1. 2H-BaNiO3 (space group P63/mmc): HISS+SOC calculated energy gap 4.0 eV
2. In2Y3La, (110)-oriented film, t_film ≈ 9 Å, surface ∥ parent {10-10}_hex, Ga replacing the outermost In: HSEsol workfunction 3.6 eV
3. Ag3Y2La (space group P4/mmm): DFT (LDA) density of states within about 0.4 eV of the Fermi energy 0.922 states/eV per atom
4. WCrB (space group Pnma), (001) surface, 10.6 Å film: MACE-MPA-0 (machine-learned potential) E_surf 3.4 J/m^2
5. AlTaTi (space group P63/mmc), (10-10) facet, 7.9 Å thin film: DFT (r2SCAN) workfunction 3.9 eV
6. PdRh2 (space group I4/mmm), (100) facet, 5.4 Å thin film: DFT-PBEsol density of states within about 0.2 eV of the Fermi energy 2.076 states/eV per atom
7. SnHfCd2O6 (space group R3), Bi substitutional on Sn (Bi_Sn), 1-in-4 replacement: DFT (r2SCAN) largest on-site spin moment 0.148 μ_B
8. AlCuRhTi (space group F-43m), neutral Cu vacancy (V_Cu), supercell size: 32 atoms: DFT-PBEsol density of states within about 0.4 eV of the Fermi energy 0.724 states/eV per atom
9. AgCuLi10O8 (space group C2/m): mBJ (remark: doubtful) hole eff. mass (directional harmonic avg.) 6.223 mₑ
10. ordered Mg0.2Zn0.8Se0.8Te0.2 (space group Cm): DFT (r2SCAN) cell parameter a 13.65 Å, b-axis length 4.113 Å, unit-cell parameter c 10.07 Å
11. Ni2HfSi2 (space group I4/mmm), Ag substitutional on Hf (Ag_Hf), 1-in-5 replacement: rev-vdW-DF2 (remark: doubtful: it includes the strain energy of another functional's geometry) ΔE_sub 3.5 eV
12. RuFeCr2V12 (space group I4/mmm): DFT (r2SCAN) average volume per atom 13 A^3/atom
13. RuLaSi2 (space group P21/m): DFT (r2SCAN) cell parameter a 4.549 Å, b-axis length 4.109 Å, unit-cell parameter c 8.386 Å
14. MgRbH2F (space group P4/mmm): DFT (r2SCAN) calculated largest eigenvalue gap in the neighborhood of the Fermi level 3.386 eV, calculated HOMO-LUMO gap 3.386 eV
15. MgCa2S3 (space group Immm), (001) facet, 11.6 Å thin film: HISS calculated min. direct gap 3.692 eV
16. AlCrZnS4 (space group Imma), neutral antisite Al on the Zn sublattice (Al_Zn), supercell size: 28 atoms: PBEsol+U net μ_spin per cell 13 μ_B, largest on-site spin moment 3.418 μ_B
17. RuHfSc4 (space group P4/mmm), (110) facet, 4.5 Å thin film: hybrid DFT (HSE06) density of states within about 0.2 eV of the Fermi energy 1.036 states/eV per atom
18. Cu2MgSe2 (space group R-3m), (11-20) facet, 7.8 Å thin film: PBEsol+D3 ionization energy 4.8 eV
19. Mg5S3TeSe (space group Imm2): DFT-PBEsol bulk elastic modulus 67 GPa
20. Ta4Hf3C7 (space group R-3m): OFR2 density of states within about 0.4 eV of the Fermi energy 0.245 states/eV per atom
21. Ti3Ba2Se8 (space group C2/m), (110) facet, 6.6 Å thin film: MACE-MPA-0 (machine-learned potential) E_surf 0.2 J/m^2
22. Cu3AsSe4 (space group I-42m), P substitutional on Cu (P_Cu) (site 2 of 2), 1-in-12 replacement: r2SCAN+SOC density of states within about 0.4 eV of the Fermi energy 0.387 states/eV per atom
23. Pb2CdSnSe4 (space group P2/m), Cu substituting for Cd, 1 in 4: hybrid DFT (HSE06) (remark: doubtful: it includes the strain energy of another functional's geometry) ΔE_sub 0.9 eV
24. ZnInPS (space group R3m): vdW-DF2 (remark: doubtful: it includes the strain energy of another functional's geometry) E_form -0.5 eV/atom
25. NbTiCAs (space group P-6m2), (11-20) facet, 8.1 Å thin film: DFT (r2SCAN) density of states within about 0.2 eV of the Fermi energy 0.437 states/eV per atom
26. Bi2ZnLa6 (space group P-62m): DFT (LDA) (remark: doubtful: it includes the strain energy of another functional's geometry) E_form -0.5 eV/atom
27. Cu4Ba2GeSb3 (space group P-4m2), neutral antisite Sb on the Cu sublattice (Sb_Cu) (site 1 of 3), supercell size: 30 atoms: DFT-PBEsol density of states within about 0.4 eV of the Fermi energy 0.331 states/eV per atom
28. ordered Ba0.5Ca0.5As (space group P-6m2): DFT-PBEsol lowest ω_opt(Γ) (< 0 if imaginary) 93.42 cm-1
29. Sr3Pt4Zn4 (space group Immm): HSE12s (remark: doubtful) density of states within about 0.4 eV of the Fermi energy 0.283 states/eV per atom
30. magnesium orthosilicate (Mg2SiO4) (space group P-3m1), Sn substitutional on Si (Sn_Si), 25% Sn doping: hybrid DFT (HSE06) cell parameter a 5.988 Å, unit-cell parameter c 4.902 Å, mean dopant-site bond length (CN = 4) 1.938 Å, lattice volume change on a per-atom basis 4.086 %
31. Pt4HfS4Se6 (space group Cm), I substitutional on Se (I_Se) (site 3 of 6), 1-in-12 replacement: HSE06+D3(BJ) calculated largest eigenvalue gap in the neighborhood of the Fermi level 0.236 eV, calculated HOMO-LUMO gap 0.000 eV
32. ZnAg4Mg2Ba (space group R-3m), (11-20) facet, 4.6 Å thin film: DFT-PBEsol (remark: doubtful) density of states within about 0.2 eV of the Fermi energy 0.382 states/eV per atom